First-principles data

formula	system	functional	remark	atomic binding energy to the surface, referenced to the atom in vacuum (positive if bound) [eV]
individual Mg atom on an uncovered ZrN(100) substrate	unreacted with the surface	RPBE	the same calculation in r2SCAN+rVV10 missed its lab check	0.60